Calculated properties

According to r2SCAN, amorphous nickel-aluminum-silicon (60 at.% Ni, 28 at.% Al and 12 at.% Si) (remark: a learned potential made the glass) has a Young modulus of 145.844 GPa. According to r2SCAN, amorphous iron-cobalt-boron (80 at.% Fe, 8 at.% Co and 12 at.% B) (remark: a learned potential made the glass) has a Young modulus of 129.986 GPa.